DFT results

Task: estimate the hybrid DFT (HSE06) result for Cd substituting for Sn (6-fold site) in CaSn2 (space group R-3m) (1 in 16).
Answer: DOS within ~0.4 eV of E$_{F}$ 0.116 states/eV per atom

Q: What does DFT (r2SCAN) give for InPt$_{3}$La$_{2}$Si$_{4}$ (space group No. 21)?
A: The DOS within ~0.4 eV of E$_{F}$ is 0.299 states/eV per atom.

Q: What does optB88-vdW give for N substituting for C (site 3 of 4) in TaSi3C4 (space group P3m1) (1 in 16) (remark: doubtful: the average over energy may be far from the value at the Fermi level itself, and can even change the other way)?
A: The DOS within ~0.4 eV of E$_{F}$ is 0.328 states/eV per atom.

Q: What does DFT (PBEsol) give for a neutral gallium vacancy defect (site 1 of 3) in Ga$_{3}$PtY$_{4}$ (space group No. 1) (32 atoms per supercell)?
A: The DOS within ~0.4 eV of E$_{F}$ is 0.848 states/eV per atom.

Task: estimate the DFT (r2SCAN) result for tin on the iron site in Heusler FeCo$_{2}$Si (with 12.5% tin).
Answer: DOS within ~0.4 eV of E$_{F}$ 0.321 states/eV per atom, spin polarization near the Fermi level -12.29 %, net spin magnetisation per cell 43.98 Bohr magnetons and max. atomic spin moment m$_{s}$ 3.107 Bohr magnetons

Q: What does DFT (r2SCAN) give for Fe$_{11}$Si$_{5}$ (space group No. 221)?
A: The DOS within ~0.4 eV of E$_{F}$ is 0.728 states/eV per atom, the spin polarization near the Fermi level is -11.03 % and the max. atomic spin moment m$_{s}$ is 2.829 Bohr magnetons.

Task: estimate the DFT (r2SCAN) result for a neutral iron vacancy defect (next to 2 Co, 6 Fe and 4 Ni) in Ni$_{3}$Co$_{3}$Fe$_{4}$ (space group No. 6) (40 atoms per supercell).
Answer: DOS within ~0.4 eV of E$_{F}$ 0.827 states/eV per atom, spin polarization near the Fermi level -68.48 %, net spin magnetisation per cell 72.49 Bohr magnetons and max. atomic spin moment m$_{s}$ 3.070 Bohr magnetons

Q: What does DFT (r2SCAN) give for Sn$_{3}$GaAg$_{4}$Sr$_{2}$ (space group No. 21)?
A: The DOS within ~0.4 eV of E$_{F}$ is 0.433 states/eV per atom.

Task: estimate the HSE12 result for ZnIrMg (space group No. 74).
Answer: DOS within ~0.4 eV of E$_{F}$ 0.306 states/eV per atom

Q: What does DFT (PBEsol) give for a neutral copper-on-manganese antisite in CuMn$_{2}$Ge (space group No. 123) (32 atoms per supercell)?
A: The DOS within ~0.4 eV of E$_{F}$ is 0.619 states/eV per atom, the spin polarization near the Fermi level is -11.15 %, the net spin magnetisation per cell is 36.71 Bohr magnetons and the max. atomic spin moment m$_{s}$ is 2.558 Bohr magnetons.

Task: estimate the DFT (r2SCAN) result for GaSc$_{4}$Te$_{2}$Se (space group No. 10).
Answer: DOS within ~0.4 eV of E$_{F}$ 0.384 states/eV per atom

Q: What does DFT (LDA) give for Ru$_{5}$Cr (space group No. 189)?
A: The DOS within ~0.4 eV of E$_{F}$ is 0.934 states/eV per atom.

Task: estimate the optB86b-vdW result for a neutral zirconium vacancy defect in Ti$_{3}$Zr$_{3}$GeSi$_{2}$ (space group No. 157) (27 atoms per supercell).
Answer: DOS within ~0.4 eV of E$_{F}$ 0.870 states/eV per atom

Q: What does hybrid DFT (HSE06) give for RhLa$_{6}$Sb$_{2}$ (space group No. 157)?
A: The DOS within ~0.4 eV of E$_{F}$ is 0.943 states/eV per atom.

Task: estimate the DFT (PBEsol) result for AlIn$_{2}$N$_{2}$As (space group No. 156).
Answer: DOS within ~0.4 eV of E$_{F}$ 0.091 states/eV per atom

Q: What does r2SCAN-L give for antimony on the selenium site in Al$_{2}$CuSe$_{4}$ (space group No. 111) (1/16 substitution)?
A: The DOS within ~0.4 eV of E$_{F}$ is 0.494 states/eV per atom.